When Ra6Pt2TlBi [P-6, No. 174] is calculated with r2SCAN+rVV10, the volumetric mass density is 8.80 g/cm3, the energy above the lowest-energy combination of other phases is 5 meV per atom, the cohesive energy per atom is 3.40 eV atom⁻¹ and the total density of states (TDOS) at E_F is 0.15 per eV per atom.
We ran rev-vdW-DF2 on PoCO3 [R3m, No. 160] and found that its volumetric mass density is 5.84 g/cm3 and its energy above the lowest-energy combination of other phases is 122 meV per atom.
We ran DFT (r2SCAN) on Y6MgNi2 [Immm, No. 71] and found that its volumetric mass density is 4.81 g/cm3, its energy above the lowest-energy combination of other phases is 15 meV per atom, its cohesive energy per atom is 4.16 eV atom⁻¹ and its total density of states (TDOS) at E_F is 1.07 per eV per atom.
When SmNiZn2 [Cmcm, No. 63] is calculated with DFT (r2SCAN), the volumetric mass density is 8.19 g/cm3, the energy above the lowest-energy combination of other phases is -9 meV per atom and the total density of states (TDOS) at E_F is 0.45 per eV per atom.